Simulation summary

a-SiO2 (4.1 OH/nm²), C atom (in C8H18N2W; bonded to 3 H and C; one of 6 alike) of the adsorbed product of the step O-H* + O-W(NtBu)2(NMe2)* → (O)2W(NtBu)2* + HNMe2 (earlier: W(NtBu)2(NMe2)2 binds at O-H and loses NMe2 as HNMe2), at a coverage of 0.69/nm² by r2SCAN+rVV10 (remark: one small patch, and a learned potential made the glass; the surface is metastable, as it has a lower form; the product may have lower forms) => bonded C–H distance 1.09 angstrom, d_C-C 1.53 angstrom, z − z(top heavy atom of the adsorbate-free surface) 1.0 angstrom
p(2×1)-O/Mo(110) (0.5 ML, threefold hollow), C atom (in C3H9Si; bonded to 3 H and Si; one of 3 alike) of reacted SiHMe3 (split into C3H9Si (on O) and H (on Mo)), at a coverage of 0.89/nm² by r2SCAN+rVV10 (remark: other products may be lower) => bonded C–H distance 1.09 angstrom, bonded C–Si distance 1.86 angstrom, z − z(top heavy atom of the adsorbate-free surface) 2.4 angstrom
O-precovered Ru(0001) (0.25 ML, hcp sites, 2×2), C atom (in C7H9Ru; bonded to 3 H and C) of the adsorbed product of the step Ru(EtCp)2 → Ru(EtCp)* + EtCp*, at a coverage of 0.99/nm² by r2SCAN+rVV10 (remark: the product may have lower forms) => bonded C–H distance 1.09 angstrom, d_C-C 1.53 angstrom, z − z(top heavy atom of the adsorbate-free surface) 2.6 angstrom